First-principles data

| Crystal | Space group | Theory | Result |
|---|---|---|---|
| InPd₇ | I4/mmm | DFT-r2SCAN | single-crystal elastic constant C11 193 GPa; single-crystal elastic constant C12 168 GPa; single-crystal elastic constant C13 158 GPa; single-crystal elastic constant C33 200 GPa; single-crystal elastic constant C44 74.0 GPa; single-crystal elastic constant C66 76.2 GPa |
| La6GeSb2 | Amm2 | r2SCAN+rVV10 | single-crystal elastic constant C11 75.9 GPa; single-crystal elastic constant C12 35.1 GPa; single-crystal elastic constant C13 33.9 GPa; single-crystal elastic constant C22 86.3 GPa; single-crystal elastic constant C23 39.4 GPa; single-crystal elastic constant C33 75.7 GPa |
| C₁₀H₈ClN₃O₂Zn | P1̄ | r2SCAN+rVV10 | single-crystal elastic constant C44 8.5 GPa; single-crystal elastic constant C55 7.2 GPa; single-crystal elastic constant C66 3.9 GPa; single-crystal elastic constant C14 0.2 GPa; single-crystal elastic constant C15 0.2 GPa; single-crystal elastic constant C16 -0.2 GPa |
| indium monofluoride | Pbcm | r2SCAN+rVV10 | single-crystal elastic constant C11 34.9 GPa; single-crystal elastic constant C12 4.4 GPa; single-crystal elastic constant C13 12.4 GPa; single-crystal elastic constant C22 41.2 GPa; single-crystal elastic constant C23 20.9 GPa; single-crystal elastic constant C33 47.4 GPa |
| Co₆Sc₅Zr | Cmmm | DFT-r2SCAN | single-crystal elastic constant C11 197 GPa; single-crystal elastic constant C12 70.2 GPa; single-crystal elastic constant C13 56.3 GPa; single-crystal elastic constant C22 197 GPa; single-crystal elastic constant C23 56.7 GPa; single-crystal elastic constant C33 212 GPa |
| CeCuOTe | P2₁/m | DFT-r2SCAN | single-crystal elastic constant C44 23.4 GPa; single-crystal elastic constant C55 22.5 GPa; single-crystal elastic constant C66 39.7 GPa; single-crystal elastic constant C15 8.6 GPa; single-crystal elastic constant C25 2.7 GPa; single-crystal elastic constant C35 -0.7 GPa |
| Fe2CoPd9 | P4/mmm | DFT-r2SCAN | single-crystal elastic constant C11 236 GPa; single-crystal elastic constant C12 162 GPa; single-crystal elastic constant C13 154 GPa; single-crystal elastic constant C33 243 GPa; single-crystal elastic constant C44 90.6 GPa; single-crystal elastic constant C66 96.6 GPa |
| AuIn₅Te₈ | C2 | r2SCAN+rVV10 | single-crystal elastic constant C44 20.8 GPa; single-crystal elastic constant C55 9.1 GPa; single-crystal elastic constant C66 20.8 GPa; single-crystal elastic constant C15 0.0 GPa; single-crystal elastic constant C25 0.0 GPa; single-crystal elastic constant C35 0.1 GPa |
| V2OF5 | P1 | r2SCAN+U | single-crystal elastic constant C11 80.2 GPa; single-crystal elastic constant C12 4.8 GPa; single-crystal elastic constant C13 -7.1 GPa; single-crystal elastic constant C22 124 GPa; single-crystal elastic constant C23 28.9 GPa; single-crystal elastic constant C33 57.1 GPa |
| VCr | Pm-3m | DFT-r2SCAN | single-crystal elastic constant C11 279 GPa; single-crystal elastic constant C12 65.0 GPa; single-crystal elastic constant C44 49.4 GPa |
| Bi₂MnO₆Ti | R3 | r2SCAN+U | single-crystal elastic constant C11 190 GPa; single-crystal elastic constant C12 122 GPa; single-crystal elastic constant C13 41.2 GPa; single-crystal elastic constant C33 117 GPa; single-crystal elastic constant C44 27.5 GPa; single-crystal elastic constant C14 21.1 GPa |
| ordered Cs₂AgSb₀.₅P₀.₅ | Amm2 | r2SCAN+rVV10 | single-crystal elastic constant C11 26.5 GPa; single-crystal elastic constant C12 6.9 GPa; single-crystal elastic constant C13 18.7 GPa; single-crystal elastic constant C22 41.7 GPa; single-crystal elastic constant C23 11.3 GPa; single-crystal elastic constant C33 31.3 GPa |
| Mg₂NiPd | P4/mmm | DFT-r2SCAN | single-crystal elastic constant C11 162 GPa; single-crystal elastic constant C12 55.5 GPa; single-crystal elastic constant C13 93.2 GPa; single-crystal elastic constant C33 115 GPa; single-crystal elastic constant C44 76.2 GPa; single-crystal elastic constant C66 47.0 GPa |
| Zr2PtSi2 | C2/m | DFT-r2SCAN | single-crystal elastic constant C11 264 GPa; single-crystal elastic constant C12 158 GPa; single-crystal elastic constant C13 131 GPa; single-crystal elastic constant C22 244 GPa; single-crystal elastic constant C23 108 GPa; single-crystal elastic constant C33 244 GPa |
| Au₂GeTe₂ | P2₁/c | r2SCAN+rVV10 | single-crystal elastic constant C46 0.2 GPa |
| As₃GeRh₄ | Pm | DFT-r2SCAN | single-crystal elastic constant C11 284 GPa; single-crystal elastic constant C12 151 GPa; single-crystal elastic constant C13 124 GPa; single-crystal elastic constant C22 235 GPa; single-crystal elastic constant C23 133 GPa; single-crystal elastic constant C33 251 GPa |